Simulation summary

When MoCl5 adsorbed on a full inhibitor layer of acetone (bound by acetone → C3H5O* + ½ H2; 3.4 per nm²), less one molecule per cell, on pristine (100) surface of TiN (1.78 nm² supercell) is calculated with r2SCAN+rVV10, the shortest distance from the molecule's Mo to an inhibitor's O is 2.22 Å, the closest Cl···Ti contact, Cl of the molecule to Ti of the surface is 2.45 Å, the z-position of the precursor Mo relative to the top heavy atom of the undisturbed layer is 0.3 Å and the Bader net charge of the adsorbate is -1.25 e. We ran r2SCAN+rVV10 on MoCl5 adsorbed on a full inhibitor layer of benzoic acid (bound by PhCOOH + OH* → C7H5O2* + H2O; 3.4 per nm²), less one molecule per cell, on amorphous SiO₂ with 4.1 OH/nm² (1.45 nm² supercell) (remark: one patch of a glass that a learned potential made; the slab has a lower form) and found that its shortest distance from the molecule's Mo to an inhibitor's O is 2.17 Å, its z-position of the precursor Mo relative to the top heavy atom of the undisturbed layer is -1.8 Å and its Bader net charge of the adsorbate is -0.08 e.